Calculated properties

Formula, Space group, expt., Method, Result
hexagonal CuLiS, "P6₃/mmc, #194", -, r2SCAN+rVV10, density ρ 3.92 g/cm³; energy above the lowest-energy combination of other phases 78 meV/atom; cohesive energy per atom 3.73 eV per atom
cubic AgLiSb, "F4̄3m, #216", -, r²SCAN, density ρ 6.06 g/cm³; energy above the lowest-energy combination of other phases 41 meV/atom; cohesive energy per atom 2.63 eV per atom; density of states at the Fermi level 0.41 per eV per atom
MgV2Al4Si, Pmm2, -, PBE, density ρ 3.68 g/cm³; energy above the lowest-energy combination of other phases 122 meV/atom; cohesive energy per atom 4.00 eV per atom; density of states at the Fermi level 0.21 per eV per atom
monoclinic BeNi₄B₄, "C2/c, #15", -, r²SCAN, density ρ 6.78 g/cm³; energy above the lowest-energy combination of other phases 58 meV/atom; cohesive energy per atom 5.46 eV per atom; density of states at the Fermi level 0.31 per eV per atom
tetragonal Nb₇Se₂, "I4/mmm, #139", -, r2SCAN+D4, density ρ 7.93 g/cm³; energy above the lowest-energy combination of other phases 4 meV/atom; density of states at the Fermi level 0.72 per eV per atom
cubic AlLi₂Ge, "Fm3̄m, #225", -, r²SCAN, density ρ 3.12 g/cm³; cohesive energy per atom 2.82 eV per atom; density of states at the Fermi level 0.19 per eV per atom
trigonal AlInBi₂Se₆, "P3m1, #156", -, optB86b-vdW, density ρ 6.25 g/cm³; energy above the lowest-energy combination of other phases 46 meV/atom
monoclinic ZnKAsO₄, "Cc, #9", -, r²SCAN, density ρ 3.74 g/cm³; energy above the lowest-energy combination of other phases -23 meV/atom; cohesive energy per atom 4.10 eV per atom
tetragonal PbIn, "P4/nmm, #129", -, r2SCAN+rVV10, density ρ 9.49 g/cm³; energy above the lowest-energy combination of other phases 9 meV/atom; cohesive energy per atom 2.87 eV per atom; density of states at the Fermi level 0.49 per eV per atom
cubic Pb₆Y₂Li, "Fm3̄m, #225", -, r²SCAN, density ρ 9.53 g/cm³; energy above the lowest-energy combination of other phases 168 meV/atom; cohesive energy per atom 3.21 eV per atom; density of states at the Fermi level 0.48 per eV per atom
BiHg2F5, P21/m, -, r²SCAN, density ρ 8.32 g/cm³; cohesive energy per atom 2.86 eV per atom
hexagonal YHTe, "P6̄m2, #187", -, r2SCAN+rVV10, density ρ 6.22 g/cm³; energy above the lowest-energy combination of other phases -107 meV/atom; cohesive energy per atom 4.43 eV per atom
trigonal LiNaSi₂C₄, "P3m1, #156", -, r2SCAN+rVV10, density ρ 1.70 g/cm³; energy above the lowest-energy combination of other phases 509 meV/atom; cohesive energy per atom 5.08 eV per atom
trigonal Nb₈TiC₈, "P3̄1m, #162", -, PBEsol, density ρ 7.54 g/cm³; density of states at the Fermi level 0.27 per eV per atom
KCuZrSe3, Cmcm, -, r²SCAN, density ρ 4.90 g/cm³; energy above the lowest-energy combination of other phases -57 meV/atom; cohesive energy per atom 4.33 eV per atom
tetragonal GaPBr₄Cl₄, "P4̄m2, #115", -, r2SCAN+rVV10, density ρ 3.21 g/cm³; cohesive energy per atom 2.62 eV per atom
Li2GeTe2, P-3m1, -, r2SCAN+rVV10, density ρ 4.67 g/cm³; energy above the lowest-energy combination of other phases 98 meV/atom; cohesive energy per atom 3.10 eV per atom
cubic BaLiF₃, "Pm3̄m, #221", "density 5.237 g/cm³ (cubic, 293 K, X-ray density)", r2SCAN+rVV10, density ρ 5.38 g/cm³; cohesive energy per atom 5.15 eV per atom
hexagonal Al₃CuSc₃Ge₂, "P6̄2m, #189", -, r²SCAN, density ρ 4.56 g/cm³; energy above the lowest-energy combination of other phases -32 meV/atom; cohesive energy per atom 4.52 eV per atom; density of states at the Fermi level 0.43 per eV per atom
orthorhombic HgCa₂As₂, "Cmc2₁, #36", -, r2SCAN+rVV10, density ρ 5.75 g/cm³; energy above the lowest-energy combination of other phases 0 meV/atom; cohesive energy per atom 3.29 eV per atom
tetragonal Cu₄SrP₃, "P4/mmm, #123", -, r²SCAN, density ρ 5.89 g/cm³; energy above the lowest-energy combination of other phases 9 meV/atom; cohesive energy per atom 3.90 eV per atom; density of states at the Fermi level 0.27 per eV per atom
Tl3POS3, R3m, -, r2SCAN+rVV10, density ρ 6.65 g/cm³; cohesive energy per atom 3.58 eV per atom
TiVGa, Cmcm, -, PBE, density ρ 6.08 g/cm³; energy above the lowest-energy combination of other phases 42 meV/atom; cohesive energy per atom 4.70 eV per atom; density of states at the Fermi level 0.91 per eV per atom
Ho2MgTiO6, P21/m, -, r²SCAN, density ρ 7.41 g/cm³; energy above the lowest-energy combination of other phases 17 meV/atom
tetragonal Ru₂YP₂, "I4/mmm, #139", -, r²SCAN, density ρ 7.52 g/cm³; energy above the lowest-energy combination of other phases -24 meV/atom; cohesive energy per atom 5.83 eV per atom; density of states at the Fermi level 0.38 per eV per atom
trigonal Cu₄SI₂, "P3̄m1, #164", -, r2SCAN+D4, density ρ 6.14 g/cm³; energy above the lowest-energy combination of other phases 67 meV/atom
2Ha-TaSe₂, -, density 8.669 g/cm³ (2H), r²SCAN, density ρ 8.01 g/cm³; density of states at the Fermi level 0.43 per eV per atom
orthorhombic K₂Se₃, "Cmc2₁, #36", "density 3.31 g/cm³ (directly measured, not X-ray density)", r2SCAN+rVV10, density ρ 3.50 g/cm³; energy above the lowest-energy combination of other phases -40 meV/atom; cohesive energy per atom 2.95 eV per atom
orthorhombic TeO₂, "P2₁2₁2₁, #19", "TeO2 (P41212): cohesive energy 241.8 kcal/mol; TeO2 (paratellurite, P41212): density 5.9 g/cm³ (single crystal, 293 K)", r2SCAN+rVV10, density ρ 5.84 g/cm³; energy above the lowest-energy combination of other phases 5 meV/atom; cohesive energy per atom 3.85 eV per atom
tetragonal YLuS₂, "P4/mmm, #123", -, r²SCAN, density ρ 6.74 g/cm³; energy above the lowest-energy combination of other phases 13 meV/atom; cohesive energy per atom 5.74 eV per atom; density of states at the Fermi level 0.43 per eV per atom
tetragonal Lu₃BC₃, "P4/mmm, #123", -, r2SCAN+rVV10, density ρ 9.89 g/cm³; energy above the lowest-energy combination of other phases 6 meV/atom; cohesive energy per atom 6.83 eV per atom; density of states at the Fermi level 0.25 per eV per atom
rhombohedral Sn₃Sr, "R3̄m, #166", -, r²SCAN, density ρ 6.21 g/cm³; energy above the lowest-energy combination of other phases 63 meV/atom; cohesive energy per atom 3.28 eV per atom; density of states at the Fermi level 0.41 per eV per atom